Calculated properties

Calculations on Cs8HfMo6O24 [C2/m] with r2SCAN yield an elastic tensor component C46 of 2.2 GPa.